[SevenNet-0 (machine-learned potential)] CoPd4 (space group C2/m, no. 12): V/N = 14.8 Å3/atom
[WC] Ba4Mg4Bi2SbAsH4 (space group Pm, no. 6): V/N = 24.6 Å3/atom
[DFT-PBEsol] Zr2TiO6 (space group P42/mnm): V/N = 11.9 Å3/atom
[DFT-r2SCAN] Rb2NbO3F (space group I4mm, no. 107): V/N = 16.6 Å3/atom
[PET-OMAD-S (machine-learned potential)] Ba3Sr3Sn2PbGe3 (space group C2): V/N = 33.4 Å3/atom
[AM05] Cu2SiSeTe2 (space group Cmc21, no. 36): V/N = 24.4 Å3/atom
[DFT-r2SCAN] SnPb3GeSi (space group Cm, no. 8): V/N = 33.2 Å3/atom
[DFT-PBEsol] RuRhNi3 (space group Cm, no. 8): V/N = 11.6 Å3/atom
[MS1] Sc3As2S (space group C2/m, no. 12): V/N = 19.9 Å3/atom
[DFT-PBEsol] ReFe (space group Pmma): V/N = 12.2 Å3/atom
[DFT (LDA)] AlInSi2S6 (space group P312): V/N = 19.8 Å3/atom
[DFT-r2SCAN] Ag2Ga2Te3Se (space group Fmm2, no. 42): V/N = 29.1 Å3/atom
[SevenNet-l3i5 (machine-learned potential)] Pd2NiSn (space group P4/mmm, no. 123): V/N = 15.5 Å3/atom
[PET-MAD-S 1.6 (machine-learned potential)] Ti5B3Si2 (space group C2/m, no. 12): V/N = 13.4 Å3/atom
[DFT-PBEsol] Co2NiAg (space group I4/mmm, no. 139): V/N = 12.0 Å3/atom
[DFT-HSE06] Ti2In (space group I4/mmm, no. 139): V/N = 18.2 Å3/atom